| compound | symmetry | case | theory | remark | result | observed |
|---|---|---|---|---|---|---|
| Cu₂CoSiO₅ | C2/m | - | r2SCAN+U | - | shear modulus 42 GPa; Young's modulus E 112 GPa | - |
| K₂NaSb | P6₃/mmc | - | r²SCAN | - | net spin moment 0.00 μB/atom | - |
| YFe₃Al₉ | C2/m | - | PBEsol+DMFT at 600 K with a fixed double counting, paramagnetic | - | Eg (DMFT, paramagnetic) 0.0 eV; m*/m_band (DMFT) 2.32; Sommerfeld parameter γ per f.u. in dynamical mean-field theory (DMFT) 84.1 mJ/(mol K²); largest single-axis instantaneous local moment from dynamical mean-field theory 1.92 Bohr magnetons; largest long-lived local moment along one axis in paramagnetic DMFT 1.00 Bohr magnetons | - |
| MnRh (110) surface | Pm-3m | - | r²SCAN | - | vacuum work function 4.57 eV | - |
| Ti₁₀Al₃Sb₃ | Fmm2 | double counting: fixed, bands: r2scan, kelvin: 600 | r2SCAN+DMFT at 600 K with a fixed double counting, paramagnetic | - | Eg (DMFT, paramagnetic) 0.0 eV; m*/m_band (DMFT) 1.22; Sommerfeld parameter γ per f.u. in dynamical mean-field theory (DMFT) 25.4 mJ/(mol K²); largest long-lived local moment along one axis in paramagnetic DMFT 0.19 Bohr magnetons; largest single-axis instantaneous local moment from dynamical mean-field theory 1.65 Bohr magnetons | - |
| murdochite-type Ni₆MnO₈ | - | - | derived from the RPA on the spins' coupling (on r2SCAN+U's orbitals) | - | absolute RPA energy difference between the ferromagnetic state and the lowest-energy competing magnetic order 95 meV per magnetic atom | - |
| Lu₂Cu₂In | P4/mbm | - | r2SCAN+rVV10 | - | formation energy -0.43 eV per atom | - |
| Na₂OsO₄ (11-20) surface | P-62m | - | r2SCAN+rVV10 | - | surface energy γ 0.65 J/m2 | - |
| CsCu₂I₃ | Cmcm | - | r2SCAN+rVV10 | - | density 5.23 g/cm^3; E_compound − E_competing phases 6 meV/atom; E_coh 2.96 eV per atom | density 5.01 g/cm³ (single crystal) |
| RhCu₈ | I4/mmm | - | r2SCAN, Reuss's bound at 300 K | - | r2SCAN Reuss-averaged bulk modulus at 300 K 162.5 GPa | - |
| CsKTe₃ | Cmc2₁ | - | the Wannier-Mott model (on r2SCAN's masses and permittivity) | by the Wannier-Mott model | calculated exciton binding energy Eb accounted for in the optical band gap 0.14 eV | - |
| Zn₃Al₂S₆ | R3 | - | G₀W₀@r2SCAN, before the exciton | - | calculated Eg (G0W0, no excitonic correction) 4.20 eV | - |